First-principles data

Ru(10-10) with a terrace Cl coverage of 1.1 nm⁻², etch step *RuO3 + *Cl → RuO3Cl(g) (the Ru is an adatom, and takes Cl from the terrace), A = 0.92 nm² per surface cell by r2SCAN+rVV10 (remark: r2SCAN+rVV10's magnetism here may be an artefact; the saddle may be that of another motion) → Ru-Cl distance at the transition state (a bond that the reaction forms) 3.37 Å, Ru-Cl distance at the transition state (a bond that the reaction breaks, shorter of two) 2.27 Å, Ru-Cl distance at the transition state (a bond that the reaction breaks, longer of two) 3.52 Å, lower bound on the transition state's imaginary frequency 70 cm-1